MoRh4Zn3 (P4/mmm); DFT-r2SCAN; shear modulus: 71.5 GPa; Young's modulus: 193 GPa; Poisson ratio: 0.35; density: 10.7 g/cm³; hydrostatic bulk modulus: 217 GPa; universal anisotropy index: 1.0
C20H22O6 (C2); r2SCAN+rVV10; shear modulus: 5.1 GPa; Young's modulus: 13.8 GPa; Poisson ratio: 0.35; density: 1.48 g/cm³; hydrostatic bulk modulus: 14.8 GPa; universal anisotropy index: 1.9
YSc2MgCu4 (R-3m); DFT-r2SCAN; shear modulus: 35.4 GPa; Young's modulus: 92.1 GPa; Poisson ratio: 0.30; density: 5.38 g/cm³; hydrostatic bulk modulus: 74.9 GPa; universal anisotropy index: 0.58
Tb2Ni2Zn (Immm); DFT-r2SCAN; shear modulus: 33.4 GPa; Young's modulus: 89.5 GPa; Poisson ratio: 0.34; density: 9.16 g/cm³; hydrostatic bulk modulus: 94.1 GPa; universal anisotropy index: 0.47
NbRhZn2 (F-43m); DFT-r2SCAN; shear modulus: 37.5 GPa; Young's modulus: 105 GPa; Poisson ratio: 0.40; density: 9.25 g/cm³; hydrostatic bulk modulus: 180 GPa; universal anisotropy index: 10
bismuth manganite (Pnma); r2SCAN+U; shear modulus: 60.8 GPa; Young's modulus: 161 GPa; Poisson ratio: 0.32; density: 8.55 g/cm³; hydrostatic bulk modulus: 148 GPa; universal anisotropy index: 0.42 [experiment: BiMnO3 (perovskite): density 8.43 g/cm³ (from unit-cell volume)]
MnGa2TeSe3 (P1); r2SCAN+rVV10; shear modulus: 20.5 GPa; Young's modulus: 52.3 GPa; Poisson ratio: 0.28; density: 5.05 g/cm³; hydrostatic bulk modulus: 38.6 GPa; universal anisotropy index: 1.2
Sr2CuO4 (I4/mmm); DFT-r2SCAN; shear modulus: 67.0 GPa; Young's modulus: 170 GPa; Poisson ratio: 0.27; density: 5.54 g/cm³; hydrostatic bulk modulus: 121 GPa; universal anisotropy index: 0.12
Ca3Pd7Ag2 (R-3m); DFT-r2SCAN; shear modulus: 38.0 GPa; Young's modulus: 102 GPa; Poisson ratio: 0.34; density: 7.95 g/cm³; hydrostatic bulk modulus: 106 GPa; universal anisotropy index: 0.60
NiCuAu6 (I4/mmm); DFT-r2SCAN; shear modulus: 23.8 GPa; Young's modulus: 67.9 GPa; Poisson ratio: 0.43; density: 17 g/cm³; hydrostatic bulk modulus: 158 GPa; universal anisotropy index: 4.7
Ba3RhGa3 (C2/m); DFT-r2SCAN; shear modulus: 11.6 GPa; Young's modulus: 30.3 GPa; Poisson ratio: 0.31; density: 5.60 g/cm³; hydrostatic bulk modulus: 24.6 GPa; universal anisotropy index: 1.1
Ag6SeF12 (R-3); DFT-r2SCAN; shear modulus: 9.4 GPa; Young's modulus: 26.8 GPa; Poisson ratio: 0.43; density: 5.55 g/cm³; hydrostatic bulk modulus: 60.9 GPa; universal anisotropy index: 0.47